Simulation summary

| Formula | Space group | Functional | Rise of the phonon-limited resistivity with temperature at 300 K [% per K] |
|---|---|---|---|
| L21 YCu₂In | - | DFT-PBEsol | 0.35 |
| NiAs-type PtSn | P6₃/mmc | DFT-PBEsol | 0.34 |